RPA@r2SCAN gives TlHBr (Immm) (remark: doubtful: it includes the strain energy of another functional's geometry) a heat of formation of -0.65 eV atom⁻¹.
r2SCAN+D3(BJ) predicts that CdZn3Se2Te2 (R3m) (+1.5% uniaxial strain along [11-20]) has a strain energy per atom of 1.107 meV/atom and a uniaxial normal stress (compression negative) of 0.883 GPa.